MnAuB in Cmcm, (010) slab; r2SCAN meta-GGA; vacuum work function: 4.7 eV
La2BeB7 in Pmc21, (010) surface; r2SCAN meta-GGA; vacuum work function: 2.6 eV
CaY4Cu4Zn in P4/m, (120) slab; r2SCAN meta-GGA; vacuum work function: 3.2 eV
Ta6NiRh in Pm-3, (221) slab, no spin; r2SCAN meta-GGA; vacuum work function: 4.0 eV
ThOs2P2 in P4/nmm, (103) slab; r2SCAN meta-GGA; vacuum work function: 3.9 eV
RePt4 in I4/m, (301) slab; r2SCAN meta-GGA; vacuum work function: 5.1 eV
GeTe2 (germanium ditelluride) in P-3m1, (01-12) slab; r2SCAN+rVV10; vacuum work function: 5.2 eV
TiCo6Ge6 in P6/mmm, (0001) slab; r2SCAN meta-GGA; vacuum work function: 5.0 eV
CaIr2B2 in Fddd, (011) slab; r2SCAN+rVV10; vacuum work function: 3.4 eV
MnFe4Si3 in Im-3m, (211) surface; r2SCAN meta-GGA; vacuum work function: 4.5 eV
YIrAl in Pnma, (112) slab; r2SCAN meta-GGA; vacuum work function: 3.7 eV
HoErOs4 in P6_3mc, (21-30) slab; r2SCAN+rVV10; vacuum work function: 3.8 eV